DFT results

S impurity at the fcc Cu Σ9[1-10](111)/(-1-15) asymmetric tilt grain boundary (most open Cu substitutional site, solute coverage 1/1.00 nm⁻²) was studied in r2SCAN meta-GGA (remark: this method missed its lab check), where its segregation energy ΔE_seg from a bulk Cu substitutional site (negative if bound) equals -0.32 eV.